First-principles data

Calculations on Sc$_{7}$O$_{6}$N$_{2}$ (#63) with DFT-r2SCAN yield a V/N of 11.1 A^3/atom.

With DFT-r2SCAN, we obtain for Pt$_{4}$YBa (#216) a V/N of 19.9 A^3/atom.

With r2SCAN+rVV10, we obtain for MgTeO$_{3}$ (#182) a V/N of 14.6 A^3/atom.

With DFT-r2SCAN, we obtain for LiScPd2 (Fm-3m) a V/N of 15.7 A^3/atom.

With r2SCAN+rVV10, we obtain for anti-Th3P4-type Gd$_{4}$Sb$_{3}$ a V/N of 28.4 A^3/atom.

Calculations on Ge$_{31}$TcTe$_{8}$Se$_{24}$ (#160) with r2SCAN+rVV10 yield a V/N of 24.3 A^3/atom.

Calculations on Be$_{3}$Cs$_{11}$Ge$_{4}$F$_{13}$ (#146) with DFT-r2SCAN yield a V/N of 26.2 A^3/atom.

With DFT-r2SCAN, we obtain for Pb$_{4}$Ta$_{3}$Ti$_{6}$C$_{6}$Sb$_{2}$ (#12) a V/N of 17.3 A^3/atom.

With DFT-r2SCAN, we obtain for Pt$_{2}$Co (#164) a V/N of 14.2 A^3/atom.

With DFT-r2SCAN, we obtain for Mo$_{2}$TaTe$_{4}$ (#2) a V/N of 26.8 A^3/atom.

Calculations on SmSeO$_{5}$H (#2) with r2SCAN+rVV10 yield a V/N of 13.7 A^3/atom.

With DFT-r2SCAN, we obtain for Hf$_{2}$ScN$_{2}$ (#71) a V/N of 14.0 A^3/atom.

Calculations on Bi7Ni4AsO24 (P2/c) with DFT-HSE06 yield a V/N of 12.0 A^3/atom.

Calculations on Ti$_{7}$UN$_{8}$ (#225) with DFT-r2SCAN yield a V/N of 10.1 A^3/atom.

With DFT-r2SCAN, we obtain for Sc5GeSe5 (C2/m) a V/N of 22.1 A^3/atom.

With r2SCAN+rVV10, we obtain for AlCdBaF$_{7}$ (#13) a V/N of 13.1 A^3/atom.

With DFT-r2SCAN, we obtain for Zn$_{9}$CuNi$_{12}$RbSb$_{2}$ (#99) a V/N of 14.1 A^3/atom.

With DFT-r2SCAN, we obtain for Hf$_{3}$Sr$_{8}$Ge$_{5}$O$_{24}$ (#83) a V/N of 12.0 A^3/atom.

With DFT-r2SCAN, we obtain for Nb$_{2}$TiScC$_{3}$N (#160) a V/N of 11.0 A^3/atom.

With r2SCAN+D4, we obtain for As$_{4}$S$_{30}$ (#1) a V/N of 28.2 A^3/atom.

With r2SCAN+rVV10, we obtain for Cs3Bi2Cu3O6 (R-3m) a V/N of 22.4 A^3/atom.

Calculations on CePa3C4 (P4/mmm) with r2SCAN+rVV10 yield a V/N of 16.6 A^3/atom.

With DFT-r2SCAN, we obtain for TiCuSi (P-62m) a V/N of 13.7 A^3/atom.

Calculations on Mn$_{5}$Y$_{6}$CaO$_{18}$ (#1) with r2SCAN+U yield a V/N of 11.6 A^3/atom.